Simulation summary

hexagonal Y-Mn-Co compound YMnCo4 (P6/mmm, hexagonal) / r2SCAN meta-GGA / magnetic moment 1.59 μB/atom
orthorhombic MgTiN2 (magnesium titanium nitride) (Pnma, orthorhombic) / GGA-PBE / magnetic moment 0.00 μB/atom
hexagonal La5CuGe3 (lanthanum copper germanide) (P63/mcm, hexagonal) / r2SCAN meta-GGA / magnetic moment 0.20 μB/atom
orthorhombic Mg3Mn2FeGe3 (magnesium manganese iron germanide) (Pmmn, orthorhombic) / r2SCAN meta-GGA / magnetic moment 0.30 μB/atom